Calculated properties

- OH-terminated α-cristobalite SiO2(101) bearing 4.9 single Si–OH groups per square nanometer, O atom (in C3H11HfO6Ti; bonded to Ti and Hf; accepting an H bond from O) of the adsorbed product of the step Hf-O-H* + Ti(OMe)4 → Hf-O-Ti(OMe)3* + MeOH (earlier: HfCl4 binds at O-H and loses Cl as HCl, then H2O replaces the grafted group's Cl with OH, releasing HCl (three times)), adsorbed at a surface density of 0.61 × 10¹⁴ per cm²: PBEsol ΔSCF on r2SCAN+rVV10 geometries (remark: its lab check passed, but had no case like this; the product may have lower forms) O 1s binding energy (referenced to the vacuum level of the adsorbate-free surface, calibrated to one measured line) 536.23 eV, E_B(O 1s) − E_B(substrate O 1s) -1.71 eV
- bare Mo(110), O atom (bonded to H and S) of intact adsorbed MeSO3H, coverage 0.89 per nm²: r2SCAN ΔSCF on r2SCAN+rVV10 geometries (remark: its lab check passed, but had no case like this; at best metastable, as a reacted form is lower) O 1s core-level binding energy (CLBE, Fermi-level reference, aligned to one measured peak) 533.88 eV
- bare MgO(100), O atom (in CHO2; bonded to C, and to Mg of the surface; accepting an H bond from O; one of 2 alike) of reacted HCOOH (split into CHO2 (on Mg) and H (on O)), coverage 0.71 per nm²: PBEsol ΔSCF on r2SCAN+rVV10 geometries (remark: other products may be lower) O 1s binding energy (referenced to the vacuum level of the adsorbate-free surface, calibrated to one measured line) 536.43 eV, E_B(O 1s) − E_B(substrate O 1s) 2.39 eV
- monoclinic HfO2(010) between W(110) electrodes, O atom (bonded to 2 W at 2.08 to 2.29 Å and 2 Hf at 2.08 to 2.32 Å; 1.7 Å into the monoclinic HfO2(010) from the electrode's outer plane) in a stack: r2SCAN ΔSCF (remark: atoms' shifts narrowly missed their lab check; one small model of the interface; the oxide's binding energies are probably too high) O 1s core-electron binding energy (CEBE) from the Fermi level, with one-line calibration to experiment 530.60 eV